Simulation summary

linzhiite (FeSi2), (001) slab, t_film = 10.2 Å
functional: DFT (r2SCAN)
average nearest-neighbor distance: 2.359 Å
distance between the top and bottom atomic planes of the slab: 8.146 Å
shortest interatomic contact: 2.308 Å

Y3Sc5N8 (No. 8), As substituting for N (As_N) (site 4 of 8), 1 out of 16
functional: DFT (r2SCAN)
substitution energy E_sub: 4.05 eV

Nb5Ge3 (No. 69)
functional: DFT (r2SCAN)
length of lattice vector a: 9.452 Å
unit-cell parameter b: 9.458 Å
lattice parameter c: 12.03 Å

ordered Ba0.5Ca0.5As (11-20) (No. 187), t_film = 7.1 Å
functional: PET-OMat-S+D3(BJ) (machine-learned potential)
specific surface energy: 0.84 J/m²